Computed values

DFT (r2SCAN) gives MgPt4 in I4/m an electric field gradient Vzz at Mg of 0.18 ×10²¹ V/m², an asymmetry parameter of the electric field gradient at Mg of 0.00, a magnitude of the Mg quadrupole coupling constant of 0.870 MHz and a highest NQR transition frequency for Mg of 0.261 MHz.